Computed values

Crystal & Symmetry & Case & Theory & Result \\
\hline
MoBO3 & P-62c, #190 & - & DFT-r2SCAN & atomic volume 10.2 Å³/atom \\
Li2Ge2(AsO6)(AsO4) & R3 & - & DFT-r2SCAN & enthalpy of formation -1.66 eV/atom \\
SrTi2SnO6 & Fm-3m, #225 & - & DFT-r2SCAN & enthalpy of formation -2.92 eV/atom \\
MgSnO2F2 & Pmmm, #47 & - & DFT-HSE06 & theoretical smallest direct gap 3.59 eV \\
NaLa3O4 & Pm-3m, #221 & - & DFT-r2SCAN & transparency bandwidth above the lowest plasmon energy 0.49 eV; photon-energy span of the hyperbolic band 0.00 eV; CIELAB chroma 78; CIE 1976 lightness (L*) 70; redness (a*) 21; CIELAB yellow-blue coordinate b* 75 \\
Hf3Zr4GeO16 & P1, #1 & - & MPB, on r2SCAN with the gap of HSE06 & shortest wavelength with anomalous dispersion in a waveguide 525 nm \\
VB2O5 & Amm2, #38 & - & r2SCAN+U & magnetic moment per atom 0.00 μ_B/atom \\
W3MoTe2Se6 & R3m, #160 & - & r2SCAN+rVV10 & magnetic moment per atom 0.00 μ_B/atom \\
TaFeCo4 & P4/mmm, #123 & - & DFT-r2SCAN & enthalpy of formation -0.08 eV/atom \\
ReO3-type CaHfF6 & - & - & DFT-r2SCAN & enthalpy of formation -4.16 eV/atom \\
MnCoNi6 & Fm-3m, #225 & - & DFT-PBEsol & ρel-ph (T = 300 K, lowest-resistivity direction) 3.43 uOhm cm; average current spin polarisation with electron–phonon scattering alone 86 %; magnitude of the mean phonon-limited current spin polarization 86 %; highest spin polarisation of the phonon-limited conductivity along any direction 86 % \\
LiLu4MgPt4Bi5 & P3m1 & - & DFT-r2SCAN & enthalpy of formation -0.93 eV/atom \\
TlSe-type TlInS2 & - & temperature: 600, bands: hse06, carriers: holes, doping: 19 & strained cells' stresses (r2SCAN+rVV10) & longitudinal elastic modulus (AMSET input) 57 GPa \\
In7As5S3 & Cm, #8 & - & r2SCAN+rVV10 & LTC in the direction of easiest heat flow at 300 K from the phonon Boltzmann equation at the r2SCAN level 5.47 W m⁻¹ K⁻¹; fraction of lattice thermal conductivity κL retained in 50 nm grains at 300 K in r2SCAN with van der Waals interactions 40 % \\
(NO)(PF6) & I213, #199 & - & r2SCAN+rVV10 & atomic volume 11.6 Å³/atom \\
Li7MgCu4Si4 & P-43m & - & DFT-r2SCAN & mass density 3.63 g/cm³; signed distance to the hull of all other phases (positive above) 4 meV atom⁻¹; atomisation energy per atom 3.21 eV/atom; N(EF) 0.24 per eV per atom \\
Tl2Nb2O7 & I212121, #24 & - & a learned potential, on a structure that the potential relaxed and DFT didn't & MLIP-relaxed volume (no DFT relaxation) 13.56 Å³/atom; MLFF formation energy E_form of the MLFF-optimised structure without DFT re-optimisation -2.115 eV/atom; MLIP energy above competing phases (MLIP-relaxed structure, no DFT relaxation) 31 meV atom⁻¹ \\
ThSn2O6 & C2/m, #12 & wavelength: 248, thickness: 2000, diameter: 80, bias: 5, gap: HSE06, bands: semilocal & a photodiode's simulation (drift-diffusion, with HSE06's gap and AMSET on r2SCAN's bands) & bandwidth (BW) as a photodiode 2.79 GHz; quantum efficiency at a wavelength of 248 nm 98 %; product of 3 dB bandwidth and QE 2.72 GHz; saturation photocurrent per unit area 405.9 A/cm² \\
IrAlSi6 & R-3, #148 & (02-21) surface & DFT-r2SCAN & surface energy σ 0.16 J/m² \\
CuCrO4 & Cmcm, #63 & - & r2SCAN+U & enthalpy of formation -1.36 eV/atom \\
LaFe6Pt2InSb24 & R-3, #148 & - & DFT-r2SCAN & shear modulus G 65 GPa; Young's modulus 160 GPa \\
Cu2ZnSiTe3S & Cm, #8 & - & an independent-particle absorption spectrum (r2SCAN, shifted to HSE06's gap) & theoretical optical absorption edge minus bandgap 0.30 eV; Δn(589 nm) 0.496; RI at 589 nm 3.35 \\
TaW3Si8 & P4/mmm & - & DFT-r2SCAN & mass density 9.70 g/cm³; signed distance to the hull of all other phases (positive above) 25 meV atom⁻¹; atomisation energy per atom 6.08 eV/atom; N(EF) 0.24 per eV per atom \\
ZnGa2SnN4 & Pc, #7 & - & r2SCANh & theoretical smallest direct gap 2.04 eV; theoretical band gap in the presence of spin-orbit coupling 2.04 eV; mass density 6.42 g/cm³; signed distance to the hull of all other phases (positive above) 4 meV atom⁻¹ \\
Au2In3Sn & P-4m2, #115 & - & DFT-r2SCAN & enthalpy of formation -0.26 eV/atom \\
InGaSe3 & P3m1 & - & r2SCAN+rVV10 & enthalpy of formation -0.67 eV/atom \\
(BF3)(PF3) & P1, #1 & - & the Bethe-Salpeter equation for an X-ray absorption spectrum (on r2SCAN's bands) & Bethe–Salpeter P 1s photoabsorption cross section at the lowest-energy peak 1.27 Mb \\
BaPbHf2S6 & P21/m, #11 & - & HSEsol & enthalpy of formation -1.66 eV/atom \\
PtSiS & R3 & - & r2SCAN+rVV10 & magnetic moment per atom 0.00 μ_B/atom \\
Hf5Se8 & C2/m, #12 & - & r2SCAN+rVV10 & magnetic moment per atom 0.00 μ_B/atom \\
GaAlN2 & P3m1, #156 & temperature: 300 & Boltzmann equation in r2SCAN & orientationally averaged κ_lat at 300 K from r2SCAN 186.4 W m⁻¹ K⁻¹; r2SCAN BTE phonon thermal conductivity κph in the direction of poorest heat conduction at 300 K 132.79 W m⁻¹ K⁻¹; anisotropy factor κ_lat(max)/κ_lat(min) at T = 300 K from the BTE with the r2SCAN meta-GGA 1.61; average relative linewidth ⟨Γ/ω⟩ at 300 K from the r2SCAN phonon Boltzmann equation 0.31 %; fractional contribution of intermode tunnelling to κph at T = 300 K from the phonon Boltzmann equation in r2SCAN 0.03 % \\
Al3AsSe3 & R3m, #160 & - & r2SCAN+rVV10 & magnetic moment per atom 0.00 μ_B/atom \\